DFT results

We ran PBEsol on Sc₃PtO (Pm3̄m) and found that its lowest zone-center optical phonon frequency (negative if imaginary) is 92.06 cm⁻¹.
When NbSiC2 (R3m) is calculated with r2SCAN, the density ρ is 4.894 g cm⁻³, the mean nearest-neighbour (NN) spacing is 1.960 Å, the a is 3.202 Å, the length of lattice vector c is 16.62 Å and the average nearest-neighbor distance at the 4-coordinate Nb site is 2.083 Å.
When kesterite Cu₂ZnGeTe₄ (+0.5% (110) biaxial strain) is calculated with HSE06, the average volume per atom is 28 A^3/atom.
We ran LDA on half-Heusler HfIrBi and found that its formation enthalpy is -0.6 eV/atom.
When TiAg₂In (F4̄3m) is calculated with r2SCAN, the average volume per atom is 18 A^3/atom.
When V₂Tl (I4/mmm) is calculated with MACE-MPA-0 (machine-learned potential), the compression modulus is 123 GPa.
When ordered Cs₀.₅Na₀.₅H₂N (Pm) is calculated with PBEsol, the average volume per atom is 16 A^3/atom.
We ran HSE06 on Ti3GaN4 (Pm-3m) (remark: doubtful: it includes the strain energy of another functional's geometry) and found that its alloy formation enthalpy from the Fm3̄m parent compounds GaN and TiN is 124.2 meV atom⁻¹.